Simulation summary

When Cu/Cu(111), single adatom at a B-type step with alternating Cu and Co edge atoms is calculated with transition-state theory on r2SCAN+rVV10 with PBEsol's prefactor (remark: this method missed its lab check on barriers; the added element's arrangement is assumed; the prefactor is assumed, and may be tenfold off; only a scale, as the barrier is under 3 kT), the exchange rate per path for step descent at 100 °C is 1.7e+11 s⁻¹, the exchange rate per path for step descent at 250 °C is 3.5e+11 s⁻¹ and the exchange rate per path for step descent at 400 °C is 5.2e+11 s⁻¹.
When a single copper adatom at a close-packed step of Rh(100) is calculated with transition-state theory on r2SCAN+rVV10 with PBEsol's prefactor (remark: this method missed its lab check on barriers; the program warned about an electronic state; the slab's magnetism may be an artefact; the prefactor is assumed, and may be tenfold off), the exchange rate per path for step descent at 25 °C is 1.5e-10 s⁻¹, the exchange rate per path for step descent at 100 °C is 4.7e-06 s⁻¹, the exchange rate per path for step descent at 250 °C is 0.63 s⁻¹ and the exchange rate per path for step descent at 400 °C is 440 s⁻¹.